Calculated properties

## AlGa₂InP₄ in I4̄, Zn replacing Al (Zn_Al), substitution level 1/5
SevenNet-0 (machine-learned potential) results
energy of substitution: 0.86 eV

## AlCoIrMg in F4̄3m, Zn replacing Co (Zn_Co), substitution level 1/8
GGA-PBEsol results
energy of substitution: -0.11 eV

## SnPd₂Tm in Fm3̄m, Sb replacing Sn (Sb_Sn), substitution level 1/8
MACE-MPA-0 (machine-learned potential) results
energy of substitution: 0.03 eV

## T′-CuLa₂O₄ in I4/mmm, Ta replacing La (Ta_La), substitution level 1/10
HSE results
remark: doubtful: it includes the strain energy of another functional's geometry
energy of substitution: -0.45 eV